r2SCAN predicts that Ru-99 Moessbauer spectrometry of Cu₂InRuY₄ (space group R3̄m) has a δ_IS (Ru, rel. to Ru metal) of 0.15 mm/s, an e²qQ for Ru of 0.35 mm/s, a principal EFG component V_zz at the Ru site of 4.54 ×10²¹ V/m² and a Ru quadrupolar asymmetry parameter η_Q of 0.00. r2SCAN gives the 99Ru Mössbauer spectrum of YbRuIrSi2 (space group I-4m2) a δ_IS (Ru, rel. to Ru metal) of -0.34 mm/s, an e²qQ for Ru of 0.18 mm/s, a principal EFG component V_zz at the Ru site of 2.36 ×10²¹ V/m² and a Ru quadrupolar asymmetry parameter η_Q of 0.00. r2SCAN gives Ru-99 Moessbauer spectrometry of Ru₂Th₂Tl (space group Cmmm) a δ_IS (Ru, rel. to Ru metal) of -0.15 mm/s, an e²qQ for Ru of -1.02 mm/s, a principal EFG component V_zz at the Ru site of -13.1 ×10²¹ V/m² and a Ru quadrupolar asymmetry parameter η_Q of 0.24. r2SCAN gives Ru-99 Moessbauer spectrometry of B₂La₃N₃Ru₂ (space group I4/mmm) a δ_IS (Ru, rel. to Ru metal) of -0.03 mm/s, an e²qQ for Ru of 0.70 mm/s, a principal EFG component V_zz at the Ru site of 8.99 ×10²¹ V/m² and a Ru quadrupolar asymmetry parameter η_Q of 0.00.